compound & case & functional & remark & zero-point correction to the forward barrier (with hydrogen) [eV] & zero-point correction to the forward barrier (with deuterium) [eV] & zero-point correction to the reverse barrier (with hydrogen) [eV] & zero-point correction to the reverse barrier (with deuterium) [eV] & zero-point correction to the reaction energy (with hydrogen) [eV] & zero-point correction to the reaction energy (with deuterium) [eV] \\
\hline
O vacancy near the interface of nitrided SiO2 on Si(001) & 1.1 Å into the Si from interface 1, total charge 0, reaction: Si-Si + H2 → Si-H + H-Si & DFT-r2SCAN & one path at one site in one model; only H's modes are counted; not checked against measurements & -0.084 & -0.060 & -0.125 & -0.089 & 0.041 & 0.029 \\